Simulation summary

F-decorated V_O near the interface between SiO2 and the polar Al0.25Ga0.75N surfaces, within amorphous SiO2, 1.0 Å from interface 1 (Al0.25Ga0.75N (0001), metal face, against SiO2)
functional: DFT-r2SCAN
remark: one site in one model; includes a wider rearrangement of the stack; not checked against measurements
F binding energy, EF at the top of the Al0.25Ga0.75N valence band, reference interstitial F 4.1 Å into amorphous SiO2, positive when bound: 3.04 eV
binding energy of F relative to an interstitial F 4.1 Å into the amorphous SiO2, EF at the Al0.25Ga0.75N midgap (positive = bound): 3.53 eV